Task: estimate the rVV10 result for HfWSe2Te2 [P-6m2].
Answer: D_calc 8.361 g/cc, mean nearest-neighbor separation 2.754 Å, unit-cell parameter a 3.586 Å, c-axis lattice parameter 13.83 Å and average distance from the Hf site to its 6 nearest neighbors 2.879 Å